Simulation summary

Si (space group Fd-3m), interstitial Hf at the 90° Shockley partial, Burgers vector 1/6⟨112⟩, line along ⟨110⟩, glide plane (111), core structure: glide set, with the double-period reconstruction, one defect per 15.4 Å of line | r2SCAN (remark: this method missed its lab check; an electronic state is unsure) | binding energy to the dislocation (positive if they attract, Fermi level 0.07 eV above the valence band) 0.94 eV | binding energy to the dislocation (positive if they attract, Fermi level 0.59 eV above the valence band) 1.15 eV
C1 Si1 (space group F-43m, #216), interstitial hydrogen at the 30° Shockley partial with an carbon core, Burgers vector 1/6⟨112⟩, line along ⟨110⟩, glide plane (111), core structure: glide set, with its core atoms paired along the line, one defect per 12.3 Å of line | r2SCAN (remark: this method missed its lab check in Si; the core shifts or is rebuilt, so it depends on the defects' spacing) | binding energy to the dislocation (positive if they attract, Fermi level at mid-gap, charge 0 at the core and +1 in the bulk) 2.36 eV | binding energy to the dislocation (positive if they attract, charge -1) 2.80 eV
As1 Ga1 (space group F-43m, #216), P_Ga at the As core of the 30° Shockley partial dislocation, Burgers vector 1/6⟨112⟩, line along ⟨110⟩, glide plane (111), core structure: glide set, with its core atoms paired along the line, one defect per 16.0 Å of line | HSE06 on r2SCAN geometries (remark: the same calculation in r2SCAN missed its lab check in Si) | binding energy to the dislocation (positive if they attract, Fermi level at mid-gap, charge 0 at the core and +2 in the bulk) 0.82 eV | binding energy to the dislocation (positive if they attract, charge +2) 0.11 eV | binding energy to the dislocation (positive if they attract, charge 0) 1.08 eV
In1 P1 (space group F-43m, #216), As_In at the P core of the 90° Shockley partial dislocation, Burgers vector 1/6⟨112⟩, line along ⟨110⟩, glide plane (111), core structure: glide set, with the double-period reconstruction, one defect per 16.7 Å of line | dielectric-dependent r2SCAN hybrid on r2SCAN geometries (remark: the same calculation in r2SCAN missed its lab check in Si) | binding energy to the dislocation (positive if they attract, Fermi level at mid-gap, charge 0 at the core and +1 in the bulk) 1.05 eV